Task: estimate the rev-vdW-DF2//r2SCAN+rVV10 result for the reaction Mg-O-H* + ZrCl4 → Mg-O-ZrCl3* + HCl (next cycle's ligand exchange; following O-H* + MgCp2 → O-Mg(C5H5)* + CpH and then O-Mg(C5H5)* + H2O → O-Mg(OH)* + CpH; the grafted Mg is bonded to two O and one OH of the surface) on hydroxylated α-cristobalite SiO$_{2}$(101) (single silanols, 4.9 OH/nm²) (simulation cell of area 1.63 nm²) (remark: not checked against measurements; includes a rearrangement of the surface; other bonds change too; the reference surface relaxed to a lower form; the starting fragment isn't quite the equation's; the surface rearranged as it relaxed).
Answer: adsorption energy E$_{ads}$ of the reactant (negative = exothermic) -1.94 eV